First-principles data

With learned potential, on a structure that it relaxed and DFT didn't, we obtain for the (0001) rhombohedral Ag8 Pt7 Sn1 surface (No. 166) (slab: large) an adsorption energy of H₂O predicted by a machine-learned interatomic potential on its own optimized structure, with no DFT optimization of -0.40 eV, an adsorption energy of NH₃ predicted by a machine-learned interatomic potential on its own optimized structure, with no DFT optimization of -0.78 eV and a ΔΔE_ads(H₂O − NH₃) (relaxed and evaluated with the same ML potential, not DFT-relaxed) of 0.38 eV.